Calculated properties

At the r2SCAN+rVV10 with HSE06 band edges level, t-HfO2 (001) grown on palmierite-type Sr3V2O8 (01-12) shows a valence band offset of HfO2 with respect to Sr3V2O8 of 0.406 eV and a conduction band offset of HfO2 with respect to Sr3V2O8 of 1.48 eV.

According to r2SCAN+rVV10 with HSE06 band edges, trigonal SrMg2As2 (0001) grown on hexagonal CdSe (0001)A has a valence band offset of SrMg2As2 with respect to CdSe of 0.778 eV and a conduction band offset of SrMg2As2 with respect to CdSe of 1.18 eV.